Computed values

Calculations on In5Sn2Bi (Pbam) with r2SCAN yield a tin 5p band centre (filled states only, Fermi level at zero) of -2.85 eV, a Bi 6s orbital occupancy per atom of 1.7, a bismuth 6s band centre (filled states only, Fermi level at zero) of -10.70 eV, a Bi 6p orbital occupancy per atom of 3.2 and a bismuth 6p band centre (filled states only, Fermi level at zero) of -2.53 eV.
With r²SCAN+rVV10, we obtain for monoclinic In$_{2}$MnSbSe$_{6}$ (#15) an antimony 5s band centre (filled states only, Fermi level at zero) of -8.42 eV, a Sb 5p orbital occupancy per atom of 2.4, a Se 4p orbital occupancy per atom of 4.6 and a selenium 4p band centre (filled states only, Fermi level at zero) of -2.75 eV.
Calculations on As12CeFe4 (Im-3, cubic) with r2SCAN yield an arsenic 4s band centre (filled states only, Fermi level at zero) of -11.19 eV, an As 4p orbital occupancy per atom of 3.3 and an arsenic 4p band centre (filled states only, Fermi level at zero) of -3.76 eV.
Calculations on rhombohedral MoNb$_{3}$S$_{7}$Se (#160) with r²SCAN+rVV10 yield a sulfur 3p band centre (filled states only, Fermi level at zero) of -3.25 eV.